Relaxed structures from a DFT study of the ligand transfer O* + MoF6 → O-MoF5* + F*, which hands F to a top Ti atom (originally bonded to 5 O) on bare rutile TiO2(110)

They can include metastable forms and reference structures, such as a clean host or a free molecule. Learned potentials proposed many of the starting structures, and made any amorphous part.

A slab (F6H12MoO78Ti36), relaxed in r2SCAN+rVV10 with the first 54 atoms held:
133
Lattice="10.9719 0 0 3.3121 10.4601 0 0 0 27.5" pbc="T T F"
H 0.693 0.504 6
H 3.074 2.247 6
H 5.455 3.991 6
H 7.835 5.734 6
H 10.216 7.477 6
H 12.597 9.221 6
H 6.201 1.511 6.433
O 2.484 1.582 6.391
O 4.865 3.325 6.391
H 8.581 3.255 6.433
H 10.962 4.998 6.433
O 7.245 5.068 6.391
H 2.371 6.741 6.433
O 9.626 6.812 6.391
H 4.751 8.485 6.433
O 12.007 8.555 6.391
H 7.132 10.228 6.433
O 3.415 10.299 6.391
O 6.676 0.872 7.001
O 9.057 2.615 7.001
O 11.438 4.358 7.001
O 2.846 6.102 7.001
O 5.227 7.845 7.001
O 7.608 9.588 7.001
Ti 0 0 8.27
Ti 5.486 0 8.27
O 9.032 0.152 8.27
O 4.321 1.591 8.27
Ti 2.381 1.743 8.27
Ti 7.867 1.743 8.27
O 11.413 1.895 8.27
O 6.701 3.335 8.27
Ti 4.761 3.487 8.27
Ti 10.247 3.487 8.27
O 2.821 3.639 8.27
O 9.082 5.078 8.27
Ti 1.656 5.23 8.27
Ti 7.142 5.23 8.27
O 5.202 5.382 8.27
O 11.463 6.821 8.27
Ti 4.037 6.973 8.27
Ti 9.523 6.973 8.27
O 7.583 7.125 8.27
O 2.871 8.565 8.27
Ti 6.417 8.717 8.27
Ti 11.903 8.717 8.27
O 9.963 8.869 8.27
O 5.252 10.308 8.27
O 6.676 0.872 9.538
O 9.057 2.615 9.538
O 11.438 4.358 9.538
O 2.846 6.102 9.538
O 5.227 7.845 9.538
O 7.608 9.588 9.538
O 2.393 1.732 10.31
O 4.776 3.476 10.303
O 7.161 5.222 10.303
O 9.54 6.964 10.303
O 11.924 8.711 10.303
O 3.334 10.457 10.31
Ti 1.16 0.932 11.492
Ti 3.531 2.668 11.47
Ti 5.917 4.414 11.457
O 4.808 5.928 11.545
Ti 8.302 6.161 11.465
O 7.19 7.671 11.546
Ti 10.687 7.907 11.457
O 9.572 9.416 11.545
Ti 13.072 9.655 11.468
O 8.638 0.7 11.551
O 4.738 1.032 11.565
O 11.019 2.443 11.559
O 7.116 2.776 11.559
O 2.427 4.187 11.551
O 9.498 4.52 11.56
O 11.88 6.264 11.559
O 3.289 8.005 11.565
O 5.67 9.748 11.572
Ti 6.652 0.916 11.684
Ti 9.03 2.661 11.684
Ti 11.413 4.405 11.683
Ti 2.822 6.146 11.684
Ti 5.203 7.888 11.683
Ti 7.585 9.632 11.683
O 4.779 3.488 12.837
O 7.154 5.227 12.841
O 9.535 6.971 12.841
O 11.91 8.709 12.836
O 2.4 1.747 12.851
O 3.315 10.452 12.85
O 6.687 0.867 13.528
O 9.055 2.621 13.526
O 11.443 4.369 13.526
O 2.857 6.097 13.528
O 5.244 7.825 13.525
O 7.632 9.573 13.525
Ti 4.776 3.481 14.628
Ti 7.155 5.223 14.634
Ti 9.538 6.968 14.634
Ti 11.917 8.71 14.627
Ti 2.397 1.739 14.665
Ti 3.323 10.452 14.662
O 9.059 0.098 14.942
O 4.32 1.633 14.94
O 11.447 1.857 14.898
O 2.877 3.605 14.944
O 2.844 8.586 14.938
O 5.242 10.332 14.895
Ti 7.879 1.737 15.012
O 6.691 3.373 14.968
Ti 10.257 3.486 15.002
O 9.066 5.113 14.97
Ti 1.671 5.225 15.011
O 5.251 5.34 14.969
O 11.441 6.852 14.968
Ti 4.051 6.965 15.011
O 7.626 7.078 14.972
Ti 6.436 8.704 15
O 10.001 8.818 14.969
Ti 8.814 10.453 15.01
O 6.688 0.866 16.08
O 9.088 2.59 16.077
O 11.463 4.329 16.076
O 2.859 6.097 16.08
O 5.228 7.861 16.076
O 7.602 9.601 16.075
F 0.17 0.102 17.042
F 2.26 1.632 17.002
F 11.12 2.338 18.331
F 5.6 9.869 18.34
Mo 1.228 0.881 18.372
F 2.32 1.681 19.581
F 0.198 0.134 19.667

A slab (F6H12MoO78Ti36), relaxed in r2SCAN+rVV10 with the first 54 atoms held:
133
Lattice="10.9719 0 0 3.3121 10.4601 0 0 0 27.5" pbc="T T F"
H 0.693 0.504 6
H 3.074 2.247 6
H 5.455 3.991 6
H 7.835 5.734 6
H 10.216 7.477 6
H 12.597 9.221 6
H 6.201 1.511 6.433
O 2.484 1.582 6.391
O 4.865 3.325 6.391
H 8.581 3.255 6.433
H 10.962 4.998 6.433
O 7.245 5.068 6.391
H 2.371 6.741 6.433
O 9.626 6.812 6.391
H 4.751 8.485 6.433
O 12.007 8.555 6.391
H 7.132 10.228 6.433
O 3.415 10.299 6.391
O 6.676 0.872 7.001
O 9.057 2.615 7.001
O 11.438 4.358 7.001
O 2.846 6.102 7.001
O 5.227 7.845 7.001
O 7.608 9.588 7.001
Ti 0 0 8.27
Ti 5.486 0 8.27
O 9.032 0.152 8.27
O 4.321 1.591 8.27
Ti 2.381 1.743 8.27
Ti 7.867 1.743 8.27
O 11.413 1.895 8.27
O 6.701 3.335 8.27
Ti 4.761 3.487 8.27
Ti 10.247 3.487 8.27
O 2.821 3.639 8.27
O 9.082 5.078 8.27
Ti 1.656 5.23 8.27
Ti 7.142 5.23 8.27
O 5.202 5.382 8.27
O 11.463 6.821 8.27
Ti 4.037 6.973 8.27
Ti 9.523 6.973 8.27
O 7.583 7.125 8.27
O 2.871 8.565 8.27
Ti 6.417 8.717 8.27
Ti 11.903 8.717 8.27
O 9.963 8.869 8.27
O 5.252 10.308 8.27
O 6.676 0.872 9.538
O 9.057 2.615 9.538
O 11.438 4.358 9.538
O 2.846 6.102 9.538
O 5.227 7.845 9.538
O 7.608 9.588 9.538
O 2.404 1.728 10.311
O 4.779 3.466 10.305
O 7.167 5.216 10.302
O 9.546 6.958 10.305
O 11.924 8.701 10.302
O 3.342 10.448 10.304
O 8.645 0.692 11.545
Ti 1.269 0.798 11.482
Ti 3.635 2.531 11.482
Ti 6.018 4.276 11.453
O 4.814 5.922 11.545
Ti 8.402 6.023 11.465
O 7.195 7.664 11.548
Ti 10.785 7.767 11.465
O 9.577 9.408 11.548
Ti 13.169 9.513 11.453
O 4.744 1.024 11.57
O 11.025 2.436 11.553
O 7.124 2.768 11.561
O 2.433 4.179 11.553
O 9.503 4.512 11.562
O 11.885 6.256 11.562
O 3.294 7.998 11.561
O 5.675 9.741 11.57
Ti 6.735 0.804 11.684
Ti 9.113 2.549 11.683
Ti 11.495 4.292 11.685
Ti 2.903 6.036 11.683
Ti 5.284 7.777 11.684
Ti 7.665 9.521 11.686
O 4.782 3.488 12.833
O 7.157 5.222 12.84
O 9.538 6.965 12.843
O 11.919 8.709 12.84
O 3.317 10.45 12.833
O 2.397 1.735 12.861
O 6.713 0.84 13.527
O 9.081 2.591 13.527
O 11.46 4.339 13.527
O 2.873 6.079 13.527
O 5.257 7.808 13.527
O 7.643 9.551 13.528
Ti 4.783 3.474 14.625
Ti 7.162 5.213 14.633
Ti 9.544 6.957 14.636
Ti 11.924 8.701 14.632
Ti 3.329 10.444 14.624
Ti 2.406 1.718 14.684
O 4.335 1.619 14.914
O 11.45 1.828 14.946
O 2.885 3.591 14.947
O 5.233 10.311 14.912
O 9.079 0.088 14.972
Ti 7.886 1.725 15.014
O 6.699 3.36 14.953
Ti 10.264 3.469 15.009
O 9.077 5.101 14.959
Ti 1.678 5.214 15.009
O 5.26 5.326 14.973
O 11.454 6.841 14.959
Ti 4.058 6.957 15.014
O 7.638 7.066 14.977
O 2.859 8.583 14.953
Ti 6.44 8.694 15.011
O 10.014 8.807 14.976
Ti 8.822 10.44 15.011
O 6.691 0.86 16.08
O 9.079 2.598 16.078
O 11.471 4.324 16.078
O 2.866 6.084 16.078
O 5.244 7.835 16.08
O 7.612 9.593 16.078
F 2.424 1.69 16.946
F 11.334 2.357 18.334
F 2.476 3.883 18.292
Mo 2.122 2.158 18.743
F 1.827 0.392 19.099
F 3.9 1.89 19.057
F 1.823 2.619 20.472

A slab (F6H12MoO78Ti36), relaxed in r2SCAN+rVV10 with the first 54 atoms held:
133
Lattice="10.9719 0 0 3.3121 10.4601 0 0 0 27.5" pbc="T T F"
H 0.693 0.504 6
H 3.074 2.247 6
H 5.455 3.991 6
H 7.835 5.734 6
H 10.216 7.477 6
H 12.597 9.221 6
H 6.201 1.511 6.433
O 2.484 1.582 6.391
O 4.865 3.325 6.391
H 8.581 3.255 6.433
H 10.962 4.998 6.433
O 7.245 5.068 6.391
H 2.371 6.741 6.433
O 9.626 6.812 6.391
H 4.751 8.485 6.433
O 12.007 8.555 6.391
H 7.132 10.228 6.433
O 3.415 10.299 6.391
O 6.676 0.872 7.001
O 9.057 2.615 7.001
O 11.438 4.358 7.001
O 2.846 6.102 7.001
O 5.227 7.845 7.001
O 7.608 9.588 7.001
Ti 0 0 8.27
Ti 5.486 0 8.27
O 9.032 0.152 8.27
O 4.321 1.591 8.27
Ti 2.381 1.743 8.27
Ti 7.867 1.743 8.27
O 11.413 1.895 8.27
O 6.701 3.335 8.27
Ti 4.761 3.487 8.27
Ti 10.247 3.487 8.27
O 2.821 3.639 8.27
O 9.082 5.078 8.27
Ti 1.656 5.23 8.27
Ti 7.142 5.23 8.27
O 5.202 5.382 8.27
O 11.463 6.821 8.27
Ti 4.037 6.973 8.27
Ti 9.523 6.973 8.27
O 7.583 7.125 8.27
O 2.871 8.565 8.27
Ti 6.417 8.717 8.27
Ti 11.903 8.717 8.27
O 9.963 8.869 8.27
O 5.252 10.308 8.27
O 6.676 0.872 9.538
O 9.057 2.615 9.538
O 11.438 4.358 9.538
O 2.846 6.102 9.538
O 5.227 7.845 9.538
O 7.608 9.588 9.538
O 2.408 1.724 10.313
O 4.774 3.461 10.297
O 7.164 5.217 10.293
O 9.543 6.962 10.304
O 11.925 8.704 10.293
O 3.349 10.453 10.296
Ti 5.98 4.262 11.417
Ti 13.195 9.546 11.416
O 8.647 0.705 11.53
O 11.009 2.444 11.536
O 2.43 4.197 11.536
O 4.802 5.924 11.53
Ti 8.382 6.034 11.469
O 7.191 7.665 11.548
Ti 10.78 7.79 11.469
O 9.577 9.412 11.547
Ti 1.312 0.852 11.577
O 4.761 1.019 11.578
Ti 3.571 2.505 11.577
Ti 9.107 2.543 11.566
O 7.132 2.765 11.553
O 9.502 4.513 11.552
Ti 2.911 6.04 11.565
O 11.884 6.258 11.552
O 3.295 7.99 11.553
O 5.676 9.724 11.578
Ti 6.714 0.818 11.689
Ti 11.477 4.316 11.685
Ti 5.277 7.802 11.689
Ti 7.658 9.53 11.683
O 2.399 1.733 12.844
O 4.785 3.499 12.829
O 7.151 5.226 12.835
O 9.535 6.971 12.838
O 11.917 8.717 12.835
O 14.279 10.451 12.829
O 6.725 0.84 13.536
O 9.083 2.595 13.507
O 11.463 4.335 13.525
O 2.868 6.079 13.507
O 5.253 7.797 13.536
O 7.649 9.544 13.534
Ti 4.77 3.469 14.621
Ti 7.155 5.213 14.625
Ti 9.557 6.939 14.635
Ti 11.927 8.709 14.625
Ti 3.34 10.454 14.621
Ti 10.155 3.377 14.824
Ti 1.799 5.294 14.824
O 4.351 1.628 14.905
O 11.432 1.855 14.923
O 6.693 3.352 14.937
O 2.866 3.617 14.924
O 9.102 5.081 14.905
O 11.466 6.812 14.905
O 2.87 8.586 14.936
O 5.22 10.299 14.905
O 9.074 0.09 14.959
Ti 7.841 1.698 15.02
O 5.261 5.333 14.959
Ti 4.1 6.993 15.02
O 7.646 7.058 14.976
Ti 6.458 8.699 15.011
O 10.02 8.797 14.976
Ti 8.814 10.425 15.011
Ti 2.411 1.715 15.121
O 9.083 2.607 16.028
O 2.857 6.083 16.028
O 6.683 0.846 16.091
O 5.261 7.839 16.091
O 7.613 9.594 16.08
O 11.442 4.363 16.195
F 2.405 1.723 16.872
F 9.436 4.938 17.81
F 11.493 6.453 17.809
Mo 11.252 4.625 18.011
F 10.92 2.845 18.297
F 2.078 4.414 18.293
F 11.042 4.912 19.824

A slab (F6H12MoO78Ti36), relaxed in r2SCAN+rVV10 with the first 54 atoms held:
133
Lattice="10.9719 0 0 3.3121 10.4601 0 0 0 27.5" pbc="T T F"
H 0.693 0.504 6
H 3.074 2.247 6
H 5.455 3.991 6
H 7.835 5.734 6
H 10.216 7.477 6
H 12.597 9.221 6
H 6.201 1.511 6.433
O 2.484 1.582 6.391
O 4.865 3.325 6.391
H 8.581 3.255 6.433
H 10.962 4.998 6.433
O 7.245 5.068 6.391
H 2.371 6.741 6.433
O 9.626 6.812 6.391
H 4.751 8.485 6.433
O 12.007 8.555 6.391
H 7.132 10.228 6.433
O 3.415 10.299 6.391
O 6.676 0.872 7.001
O 9.057 2.615 7.001
O 11.438 4.358 7.001
O 2.846 6.102 7.001
O 5.227 7.845 7.001
O 7.608 9.588 7.001
Ti 0 0 8.27
Ti 5.486 0 8.27
O 9.032 0.152 8.27
O 4.321 1.591 8.27
Ti 2.381 1.743 8.27
Ti 7.867 1.743 8.27
O 11.413 1.895 8.27
O 6.701 3.335 8.27
Ti 4.761 3.487 8.27
Ti 10.247 3.487 8.27
O 2.821 3.639 8.27
O 9.082 5.078 8.27
Ti 1.656 5.23 8.27
Ti 7.142 5.23 8.27
O 5.202 5.382 8.27
O 11.463 6.821 8.27
Ti 4.037 6.973 8.27
Ti 9.523 6.973 8.27
O 7.583 7.125 8.27
O 2.871 8.565 8.27
Ti 6.417 8.717 8.27
Ti 11.903 8.717 8.27
O 9.963 8.869 8.27
O 5.252 10.308 8.27
O 6.676 0.872 9.538
O 9.057 2.615 9.538
O 11.438 4.358 9.538
O 2.846 6.102 9.538
O 5.227 7.845 9.538
O 7.608 9.588 9.538
O 0.032 0.004 10.29
O 2.399 1.736 10.311
O 4.764 3.47 10.29
O 7.171 5.236 10.293
O 9.539 6.968 10.315
O 11.906 8.703 10.293
Ti 5.982 4.289 11.39
Ti 13.17 9.552 11.39
O 8.629 0.7 11.536
Ti 6.72 0.828 11.531
O 7.119 2.761 11.529
O 4.811 5.94 11.537
Ti 8.404 6.056 11.517
Ti 5.269 7.801 11.531
Ti 10.753 7.777 11.516
O 3.302 8.001 11.529
Ti 1.289 0.881 11.578
O 4.755 1.024 11.552
O 11.006 2.447 11.561
Ti 3.552 2.536 11.577
O 2.429 4.2 11.561
O 9.499 4.512 11.561
O 11.886 6.261 11.561
O 7.182 7.68 11.557
O 9.566 9.426 11.557
O 5.672 9.731 11.552
Ti 9.09 2.576 11.692
Ti 11.479 4.317 11.683
Ti 2.886 6.068 11.692
Ti 7.634 9.567 11.691
O 2.398 1.734 12.843
O 4.794 3.489 12.825
O 7.145 5.202 12.819
O 11.942 8.716 12.819
O 3.314 10.44 12.824
O 9.539 6.965 12.866
O 6.704 0.893 13.499
O 9.057 2.608 13.536
O 11.447 4.356 13.53
O 2.864 6.107 13.536
O 5.21 7.833 13.5
O 7.608 9.6 13.554
Ti 0.023 -0.001 14.613
Ti 4.768 3.474 14.613
Ti 7.142 5.222 14.604
Ti 11.924 8.723 14.604
Ti 5.645 0.102 14.762
Ti 9.531 6.976 14.771
O 7.564 7.099 14.826
Ti 6.283 8.605 14.761
O 10.006 8.887 14.826
O 9.085 0.122 14.941
O 4.334 1.591 14.929
O 11.426 1.835 14.923
O 6.689 3.371 14.949
O 2.887 3.617 14.924
O 9.05 5.117 14.938
O 5.227 5.331 14.941
O 11.448 6.872 14.938
O 2.853 8.597 14.949
O 5.26 10.304 14.929
Ti 7.927 1.783 15.026
Ti 10.276 3.489 15.007
Ti 1.657 5.212 15.007
Ti 3.993 6.937 15.026
Ti 2.398 1.733 15.136
O 6.673 0.876 16.013
O 5.235 7.858 16.013
O 9.087 2.633 16.098
O 11.456 4.346 16.077
O 2.832 6.088 16.098
O 7.784 9.361 16.33
F 9.325 7.256 16.789
F 2.408 1.718 16.892
F 7.009 7.355 17.88
Mo 8.314 8.636 17.877
F 9.929 9.494 17.882
F 7.461 9.799 18.97
F 9.017 7.676 19.309

A slab (F6H12MoO78Ti36), relaxed in r2SCAN+rVV10 with the first 54 atoms held:
133
Lattice="10.9719 0 0 3.3121 10.4601 0 0 0 27.5" pbc="T T F"
H 0.693 0.504 6
H 3.074 2.247 6
H 5.455 3.991 6
H 7.835 5.734 6
H 10.216 7.477 6
H 12.597 9.221 6
H 6.201 1.511 6.433
O 2.484 1.582 6.391
O 4.865 3.325 6.391
H 8.581 3.255 6.433
H 10.962 4.998 6.433
O 7.245 5.068 6.391
H 2.371 6.741 6.433
O 9.626 6.812 6.391
H 4.751 8.485 6.433
O 12.007 8.555 6.391
H 7.132 10.228 6.433
O 3.415 10.299 6.391
O 6.676 0.872 7.001
O 9.057 2.615 7.001
O 11.438 4.358 7.001
O 2.846 6.102 7.001
O 5.227 7.845 7.001
O 7.608 9.588 7.001
Ti 0 0 8.27
Ti 5.486 0 8.27
O 9.032 0.152 8.27
O 4.321 1.591 8.27
Ti 2.381 1.743 8.27
Ti 7.867 1.743 8.27
O 11.413 1.895 8.27
O 6.701 3.335 8.27
Ti 4.761 3.487 8.27
Ti 10.247 3.487 8.27
O 2.821 3.639 8.27
O 9.082 5.078 8.27
Ti 1.656 5.23 8.27
Ti 7.142 5.23 8.27
O 5.202 5.382 8.27
O 11.463 6.821 8.27
Ti 4.037 6.973 8.27
Ti 9.523 6.973 8.27
O 7.583 7.125 8.27
O 2.871 8.565 8.27
Ti 6.417 8.717 8.27
Ti 11.903 8.717 8.27
O 9.963 8.869 8.27
O 5.252 10.308 8.27
O 6.676 0.872 9.538
O 9.057 2.615 9.538
O 11.438 4.358 9.538
O 2.846 6.102 9.538
O 5.227 7.845 9.538
O 7.608 9.588 9.538
O 2.424 1.73 10.316
O 4.771 3.455 10.309
O 7.161 5.203 10.293
O 9.547 6.957 10.298
O 11.926 8.695 10.292
O 3.35 10.449 10.289
Ti 13.192 9.543 11.417
O 8.644 0.699 11.518
Ti 1.32 0.858 11.536
O 11.01 2.44 11.527
Ti 9.107 2.544 11.533
Ti 5.94 4.264 11.454
O 9.504 4.503 11.549
O 4.812 5.927 11.542
Ti 8.375 6.01 11.451
O 7.2 7.673 11.521
Ti 10.781 7.776 11.467
O 9.572 9.41 11.525
Ti 7.661 9.518 11.537
O 4.76 1.008 11.584
Ti 3.582 2.535 11.643
O 7.135 2.756 11.563
O 2.429 4.188 11.561
O 11.885 6.251 11.562
O 3.304 7.996 11.559
O 5.691 9.725 11.564
Ti 6.706 0.833 11.687
Ti 11.485 4.306 11.69
Ti 2.9 6.049 11.679
Ti 5.273 7.8 11.694
O 2.379 1.723 12.846
O 7.164 5.252 12.823
O 9.537 6.972 12.841
O 11.911 8.716 12.83
O 14.274 10.444 12.818
O 4.798 3.493 12.858
O 9.108 2.584 13.493
O 11.454 4.342 13.529
O 2.872 6.094 13.531
O 5.269 7.799 13.538
O 7.653 9.513 13.504
O 6.743 0.806 13.551
Ti 7.157 5.206 14.609
Ti 9.545 6.953 14.635
Ti 11.914 8.716 14.62
Ti 3.339 10.437 14.606
Ti 4.775 3.44 14.749
O 4.346 1.558 14.769
Ti 8.037 1.827 14.773
O 6.771 3.341 14.813
Ti 8.679 10.343 14.773
O 11.433 1.822 14.901
O 2.896 3.598 14.884
O 9.101 5.107 14.942
O 2.85 8.581 14.944
O 5.208 10.269 14.879
O 9.04 0.1 14.972
Ti 10.326 3.505 15.009
Ti 1.7 5.225 15.003
O 5.279 5.322 14.953
O 11.451 6.85 14.956
Ti 4.045 6.943 15.016
O 7.642 7.068 14.978
Ti 6.4 8.645 15.022
O 10.011 8.849 14.989
Ti 2.386 1.703 15.055
O 9.101 2.574 16.008
O 7.619 9.599 16.014
O 11.501 4.329 16.084
O 2.874 6.073 16.085
O 5.23 7.815 16.099
O 6.568 1.11 16.325
F 2.439 1.691 16.806
F 4.965 3.112 16.775
F 7.314 3.279 17.768
Mo 6.119 1.888 17.877
F 4.715 0.753 18.128
F 7.238 0.952 18.956
F 5.336 2.86 19.252

A slab (F6H12MoO78Ti36), relaxed in r2SCAN+rVV10 with the first 54 atoms held:
133
Lattice="10.9719 0 0 3.3121 10.4601 0 0 0 27.5" pbc="T T F"
H 0.693 0.504 6
H 3.074 2.247 6
H 5.455 3.991 6
H 7.835 5.734 6
H 10.216 7.477 6
H 12.597 9.221 6
H 6.201 1.511 6.433
O 2.484 1.582 6.391
O 4.865 3.325 6.391
H 8.581 3.255 6.433
H 10.962 4.998 6.433
O 7.245 5.068 6.391
H 2.371 6.741 6.433
O 9.626 6.812 6.391
H 4.751 8.485 6.433
O 12.007 8.555 6.391
H 7.132 10.228 6.433
O 3.415 10.299 6.391
O 6.676 0.872 7.001
O 9.057 2.615 7.001
O 11.438 4.358 7.001
O 2.846 6.102 7.001
O 5.227 7.845 7.001
O 7.608 9.588 7.001
Ti 0 0 8.27
Ti 5.486 0 8.27
O 9.032 0.152 8.27
O 4.321 1.591 8.27
Ti 2.381 1.743 8.27
Ti 7.867 1.743 8.27
O 11.413 1.895 8.27
O 6.701 3.335 8.27
Ti 4.761 3.487 8.27
Ti 10.247 3.487 8.27
O 2.821 3.639 8.27
O 9.082 5.078 8.27
Ti 1.656 5.23 8.27
Ti 7.142 5.23 8.27
O 5.202 5.382 8.27
O 11.463 6.821 8.27
Ti 4.037 6.973 8.27
Ti 9.523 6.973 8.27
O 7.583 7.125 8.27
O 2.871 8.565 8.27
Ti 6.417 8.717 8.27
Ti 11.903 8.717 8.27
O 9.963 8.869 8.27
O 5.252 10.308 8.27
O 6.676 0.872 9.538
O 9.057 2.615 9.538
O 11.438 4.358 9.538
O 2.846 6.102 9.538
O 5.227 7.845 9.538
O 7.608 9.588 9.538
O 2.392 1.719 10.3
O 4.786 3.474 10.296
O 7.163 5.215 10.296
O 9.559 6.969 10.298
O 11.946 8.712 10.323
O 3.317 10.426 10.322
Ti 3.618 2.526 11.424
Ti 8.423 6.043 11.427
Ti 1.212 0.757 11.483
O 4.742 1.028 11.549
O 11.025 2.437 11.542
O 7.121 2.771 11.55
O 2.43 4.169 11.536
Ti 6.026 4.279 11.454
O 9.507 4.515 11.54
O 4.819 5.921 11.539
O 7.199 7.665 11.538
Ti 10.827 7.803 11.483
O 9.569 9.408 11.546
O 5.68 9.736 11.547
O 8.646 0.699 11.565
O 11.891 6.248 11.564
O 3.292 7.988 11.591
Ti 13.163 9.51 11.584
Ti 6.729 0.806 11.666
Ti 9.117 2.553 11.662
Ti 11.494 4.297 11.665
Ti 2.905 6.032 11.673
Ti 5.287 7.778 11.672
Ti 7.657 9.528 11.666
O 2.42 1.733 12.839
O 4.775 3.491 12.838
O 7.161 5.222 12.84
O 9.522 6.946 12.833
O 11.889 8.694 12.874
O 3.368 10.458 12.871
O 6.688 0.857 13.508
O 9.077 2.64 13.509
O 11.451 4.325 13.52
O 2.892 6.018 13.518
O 5.276 7.817 13.516
O 7.612 9.577 13.518
Ti 2.531 1.686 14.606
Ti 4.79 3.505 14.614
Ti 7.145 5.22 14.618
Ti 9.532 6.952 14.608
O 9.094 0.11 14.791
O 2.864 8.522 14.772
Ti 11.844 8.7 14.778
Ti 3.314 10.265 14.767
O 4.354 1.618 14.911
F 11.473 1.907 14.888
O 6.692 3.361 14.948
O 11.422 6.814 14.902
O 9.958 8.793 14.904
Ti 7.904 1.719 14.969
O 2.881 3.555 14.981
Ti 10.197 3.569 14.981
O 9.048 5.106 14.988
Ti 1.679 5.189 14.995
O 5.257 5.331 14.974
Ti 4.07 6.922 14.989
O 7.616 7.068 14.969
Ti 6.448 8.693 14.998
O 5.247 10.398 14.964
Ti 8.831 10.436 14.99
O 6.728 0.829 16.038
O 9.122 2.556 16.034
O 2.849 6.101 16.049
O 5.206 7.87 16.046
O 11.456 4.316 16.055
O 7.621 9.594 16.057
F 12.065 8.811 16.76
O 14.123 10.323 16.82
F 8.728 0.611 18.226
F 3.232 8.127 18.241
Mo 13.256 9.698 18.207
F 12.004 8.779 19.232
F 14.218 10.416 19.563

A slab (F6H12MoO78Ti36), relaxed in r2SCAN+rVV10 with the first 54 atoms held:
133
Lattice="10.9719 0 0 3.3121 10.4601 0 0 0 27.5" pbc="T T F"
H 0.693 0.504 6
H 3.074 2.247 6
H 5.455 3.991 6
H 7.835 5.734 6
H 10.216 7.477 6
H 12.597 9.221 6
H 6.201 1.511 6.433
O 2.484 1.582 6.391
O 4.865 3.325 6.391
H 8.581 3.255 6.433
H 10.962 4.998 6.433
O 7.245 5.068 6.391
H 2.371 6.741 6.433
O 9.626 6.812 6.391
H 4.751 8.485 6.433
O 12.007 8.555 6.391
H 7.132 10.228 6.433
O 3.415 10.299 6.391
O 6.676 0.872 7.001
O 9.057 2.615 7.001
O 11.438 4.358 7.001
O 2.846 6.102 7.001
O 5.227 7.845 7.001
O 7.608 9.588 7.001
Ti 0 0 8.27
Ti 5.486 0 8.27
O 9.032 0.152 8.27
O 4.321 1.591 8.27
Ti 2.381 1.743 8.27
Ti 7.867 1.743 8.27
O 11.413 1.895 8.27
O 6.701 3.335 8.27
Ti 4.761 3.487 8.27
Ti 10.247 3.487 8.27
O 2.821 3.639 8.27
O 9.082 5.078 8.27
Ti 1.656 5.23 8.27
Ti 7.142 5.23 8.27
O 5.202 5.382 8.27
O 11.463 6.821 8.27
Ti 4.037 6.973 8.27
Ti 9.523 6.973 8.27
O 7.583 7.125 8.27
O 2.871 8.565 8.27
Ti 6.417 8.717 8.27
Ti 11.903 8.717 8.27
O 9.963 8.869 8.27
O 5.252 10.308 8.27
O 6.676 0.872 9.538
O 9.057 2.615 9.538
O 11.438 4.358 9.538
O 2.846 6.102 9.538
O 5.227 7.845 9.538
O 7.608 9.588 9.538
O 2.409 1.721 10.313
O 4.775 3.458 10.297
O 7.166 5.214 10.293
O 9.545 6.96 10.303
O 11.927 8.701 10.293
O 3.351 10.45 10.296
Ti 5.982 4.259 11.417
Ti 13.196 9.544 11.417
O 8.65 0.702 11.53
O 11.011 2.441 11.536
O 2.433 4.194 11.536
O 4.803 5.921 11.53
Ti 8.382 6.034 11.469
O 7.193 7.662 11.547
Ti 10.781 7.79 11.469
O 9.579 9.409 11.547
Ti 1.313 0.851 11.576
O 4.762 1.016 11.578
Ti 3.57 2.505 11.577
Ti 9.111 2.541 11.565
O 7.133 2.762 11.552
O 9.504 4.511 11.553
Ti 2.915 6.038 11.565
O 11.885 6.255 11.553
O 3.297 7.988 11.553
O 5.678 9.721 11.578
Ti 6.713 0.82 11.689
Ti 11.476 4.32 11.685
Ti 5.279 7.804 11.69
Ti 7.661 9.531 11.683
O 2.401 1.731 12.844
O 4.788 3.495 12.83
O 7.154 5.223 12.835
O 9.537 6.968 12.838
O 11.92 8.713 12.835
O 3.31 10.448 12.829
O 6.725 0.841 13.535
O 9.083 2.595 13.507
O 11.464 4.334 13.525
O 2.869 6.079 13.507
O 5.253 7.797 13.536
O 7.649 9.544 13.534
Ti 4.774 3.465 14.622
Ti 7.156 5.212 14.625
Ti 9.559 6.937 14.635
Ti 11.929 8.707 14.625
Ti 3.342 10.451 14.621
Ti 10.156 3.376 14.823
Ti 1.801 5.292 14.824
O 4.352 1.626 14.907
O 11.433 1.854 14.923
O 6.694 3.35 14.938
O 2.867 3.615 14.923
O 9.103 5.08 14.907
O 11.467 6.811 14.907
O 2.871 8.586 14.938
O 5.222 10.297 14.907
O 9.074 0.089 14.958
Ti 7.844 1.695 15.019
O 5.262 5.331 14.959
Ti 4.102 6.99 15.019
O 7.647 7.057 14.976
Ti 6.46 8.698 15.011
O 10.022 8.796 14.975
Ti 8.815 10.424 15.011
Ti 2.41 1.716 15.121
O 9.084 2.605 16.028
O 2.859 6.082 16.028
O 6.684 0.844 16.091
O 5.263 7.838 16.091
O 7.615 9.591 16.08
O 11.444 4.363 16.196
F 2.405 1.722 16.872
F 9.438 4.936 17.814
F 11.499 6.446 17.813
Mo 11.255 4.618 18.013
F 10.919 2.839 18.294
F 2.081 4.4 18.293
F 11.049 4.905 19.826
